Simulation summary

Within r2SCAN meta-GGA, Li_Si in 3C-SiC (charge-neutral, N↑ − N↓ = 3) is found to have a Li-C bond length (4 nearest C atoms) of 2.09 Å and a Li–C stretching force constant for the 4 nearest C neighbors of 2.9 eV/Å².